- gaseous SnCl4(NH3), name: amminetetrachlorotin: ωB97M-V//ωB97X-D3(BJ) (remark: not checked against measurements) vertical ionization energy 11.03 eV, adiabatic ionization energy 10.03 eV, vertical electron affinity 0.82 eV, adiabatic electron affinity 2.10 eV, anion vertical detachment energy 3.69 eV
- gaseous Ti(OMe)3(SMe)⁺, doublet, cation of: (methanethiolato)trimethoxotitanium: ωB97X-D3(BJ) largest O-Ti-S angle 104 degrees